DFT results

Crystal, Space group, Functional, Result
BiF6Zn, P-31c, r²SCAN, elastic stiffness constant C11 38.2 GPa; elastic stiffness constant C12 8.8 GPa; elastic stiffness constant C13 22.4 GPa; elastic stiffness constant C33 78.2 GPa; elastic stiffness constant C44 38.5 GPa; elastic stiffness constant C15 5.0 GPa
La2CuScS5, Pnma, r²SCAN, elastic stiffness constant C44 47.3 GPa; elastic stiffness constant C55 28.1 GPa; elastic stiffness constant C66 44.5 GPa